DFT results

WC predicts that BiMnO3 in #221 (remark: doubtful: it includes the strain energy of another functional's geometry) has a ΔEf of -1.38 eV per atom. DFT-HSE06 predicts that ZnCa in #221 has a ΔEf of -0.19 eV per atom.